Calculated properties

magnesium germanium diarsenide (MgGeAs2) (I-42d), Ga_Ge center, 1 in 8; PET-MAD-S 1.6+D3(BJ) (machine-learned potential); substitutional energy -0.42 eV
SrLa2Cu6(10-10) surface (P6/mmm), 6.4 Å film; AM05; calculated bandgap 0.00 eV
BeZn2SeTe2 (P3m1), (11-20) surface, 6.1 Å film; HSE06 hybrid DFT; ⟨dNN⟩ 2.394 angstrom; slab thickness between the outermost nuclei 4.751 angstrom; shortest interatomic distance d_min 2.134 angstrom
Mg2Cd2HgTe5 (C2), V_Te^× center (next to 1 Cd, 1 Hg and 2 Mg), 30-atom cell, from the pure elements; r2SCAN meta-GGA; ΔEf 2.33 eV
IrS2 (Pa-3); revTPSS; DOS near EF (about ±0.4 eV) 0.667 states/eV per atom
YbPtGe (Pnma), (010) surface, 4.4 Å film; r²SCAN+D3(BJ)-ATM; E_vac − EF 3.41 eV
Ca2HfPbO6(010) surface (P21/c), 5.8 Å film; HSE06 hybrid DFT; ⟨dNN⟩ 2.066 angstrom; slab thickness between the outermost nuclei 4.979 angstrom; shortest interatomic distance d_min 1.928 angstrom
ScPtIn2(100) surface (I4/mmm), 6.7 Å film; HSE06 hybrid DFT (remark: doubtful); DOS near EF (about ±0.2 eV) 0.597 states/eV per atom
GeSi15 (Amm2), He_i^× center, 32-atom cell, Si-rich; DFT (PBEsol); ΔEf 0.99 eV
Cu4In3Sn (Pmm2), V_Cu^× center (next to 2 Cu, 3 In and 4 Sn), 32-atom cell, from the pure elements; DFT (PBEsol); ΔEf 0.40 eV
CaNi3O4 (Pm-3n), neutral Ni vacancy, 32-atom cell; optB88-vdW; DOS near EF (about ±0.4 eV) 0.459 states/eV per atom; spin polarization near the Fermi level -6.95 %; M_tot per cell 0.662 Bohr magnetons; max. atomic spin moment ms 0.273 Bohr magnetons
neptunium dodecaboride (NpB12) (Fm-3m), C_B center, 8.33% C; DFT (PBEsol); cell length a 7.340 angstrom; mean distance between the dopant and its 5 nearest neighbours 1.687 angstrom; relative change in volume per atom -2.939 %